Calculated properties

| formula | symmetry | theory | result |
|---|---|---|---|
| Ba4Pd3Ag | Pmm2 | r²SCAN | electric field gradient (EFG) Vzz at silver nuclei 8.37 ×10²¹ V/m²; asymmetry parameter of the electric field gradient at Ag 0.46 |
| Nb2Mn3Ni | R-3m | r²SCAN | electric field gradient (EFG) Vzz at niobium nuclei -2.24 ×10²¹ V/m²; asymmetry parameter of the electric field gradient at Nb 0.35; Nb NQCC (absolute value) 17.3 MHz; highest-frequency Nb NQR line 2.86 MHz; electric field gradient (EFG) Vzz at manganese nuclei -1.10 ×10²¹ V/m²; asymmetry parameter of the electric field gradient at Mn 0.33 |
| C12H16CoN2O6 | C2/c | r2SCAN+rVV10 | electric field gradient (EFG) Vzz at nitrogen nuclei -7.33 ×10²¹ V/m²; asymmetry parameter of the electric field gradient at N 0.22; N NQCC (absolute value) 3.62 MHz; highest-frequency N NQR line 2.92 MHz; electric field gradient (EFG) Vzz at cobalt nuclei -12.5 ×10²¹ V/m²; asymmetry parameter of the electric field gradient at Co 0.92 |
| RaPrCuS3 | Cmcm | r2SCAN+rVV10 | electric field gradient (EFG) Vzz at radium nuclei -6.16 ×10²¹ V/m²; asymmetry parameter of the electric field gradient at Ra 0.46; electric field gradient (EFG) Vzz at copper nuclei -1.67 ×10²¹ V/m²; asymmetry parameter of the electric field gradient at Cu 0.28; Cu NQCC (absolute value) 8.89 MHz; highest-frequency Cu NQR line 4.50 MHz |
| Li5CrBr2Cl6 | Cmmm | r2SCAN+U | electric field gradient (EFG) Vzz at chromium nuclei 0.29 ×10²¹ V/m²; asymmetry parameter of the electric field gradient at Cr 0.74; Cr NQCC (absolute value) 1.06 MHz; highest-frequency Cr NQR line 0.579 MHz; electric field gradient (EFG) Vzz at bromine nuclei 19.7 ×10²¹ V/m²; asymmetry parameter of the electric field gradient at Br 0.09 |
| Gd5CoSb2 | Pnma | r2SCAN+rVV10 | electric field gradient (EFG) Vzz at cobalt nuclei 5.36 ×10²¹ V/m²; asymmetry parameter of the electric field gradient at Co 0.50; Co NQCC (absolute value) 54.4 MHz; highest-frequency Co NQR line 11.4 MHz; electric field gradient (EFG) Vzz at antimony nuclei 4.07 ×10²¹ V/m²; asymmetry parameter of the electric field gradient at Sb 0.95 |
| Ti2FeIr2CuAl2 | P-4m2 | r²SCAN | electric field gradient (EFG) Vzz at titanium nuclei -0.93 ×10²¹ V/m²; asymmetry parameter of the electric field gradient at Ti 0.96; Ti NQCC (absolute value) 5.57 MHz; highest-frequency Ti NQR line 1.07 MHz; electric field gradient (EFG) Vzz at iron nuclei -0.68 ×10²¹ V/m²; asymmetry parameter of the electric field gradient at Fe 0.00 |
| Y5CN4 | R-3m | r²SCAN | electric field gradient (EFG) Vzz at carbon nuclei -2.73 ×10²¹ V/m²; asymmetry parameter of the electric field gradient at C 0.00 |
| NiAl3 | P42/n | r²SCAN | electric field gradient (EFG) Vzz at nickel nuclei -1.03 ×10²¹ V/m²; asymmetry parameter of the electric field gradient at Ni 0.88; Ni NQCC (absolute value) 4.03 MHz; highest-frequency Ni NQR line 2.26 MHz |
| CaInBi4 | Cmcm | r2SCAN+rVV10 | electric field gradient (EFG) Vzz at calcium nuclei -0.72 ×10²¹ V/m²; asymmetry parameter of the electric field gradient at Ca 0.89; Ca NQCC (absolute value) 0.714 MHz; highest-frequency Ca NQR line 0.140 MHz; electric field gradient (EFG) Vzz at indium nuclei 10.6 ×10²¹ V/m²; asymmetry parameter of the electric field gradient at In 0.50 |
| HfCrGa5 | P4/mmm | r²SCAN | electric field gradient (EFG) Vzz at hafnium nuclei -1.41 ×10²¹ V/m²; asymmetry parameter of the electric field gradient at Hf 0.00; Hf NQCC (absolute value) 115 MHz; highest-frequency Hf NQR line 24.6 MHz; electric field gradient (EFG) Vzz at chromium nuclei -0.25 ×10²¹ V/m²; asymmetry parameter of the electric field gradient at Cr 0.00 |
| Ca2YMg6 | P6/mmm | r²SCAN | electric field gradient (EFG) Vzz at magnesium nuclei 1.31 ×10²¹ V/m²; asymmetry parameter of the electric field gradient at Mg 0.72; Mg NQCC (absolute value) 6.33 MHz; highest-frequency Mg NQR line 1.75 MHz |
| TmRhB4 | Pbam | r²SCAN | electric field gradient (EFG) Vzz at rhodium nuclei 2.33 ×10²¹ V/m²; asymmetry parameter of the electric field gradient at Rh 0.98 |
| SrAu11Ge | C2/m | r²SCAN | electric field gradient (EFG) Vzz at strontium nuclei -0.99 ×10²¹ V/m²; asymmetry parameter of the electric field gradient at Sr 0.46; Sr NQCC (absolute value) 7.29 MHz; highest-frequency Sr NQR line 1.19 MHz; electric field gradient (EFG) Vzz at germanium nuclei -10.1 ×10²¹ V/m²; asymmetry parameter of the electric field gradient at Ge 0.16 |
| Sr2MgIr | R3m | r2SCAN+rVV10 | electric field gradient (EFG) Vzz at magnesium nuclei 2.47 ×10²¹ V/m²; asymmetry parameter of the electric field gradient at Mg 0.00; Mg NQCC (absolute value) 11.9 MHz; highest-frequency Mg NQR line 3.56 MHz |
| YPu2I6 | C2/m | r2SCAN+rVV10 | electric field gradient (EFG) Vzz at yttrium nuclei -2.02 ×10²¹ V/m²; asymmetry parameter of the electric field gradient at Y 0.42 |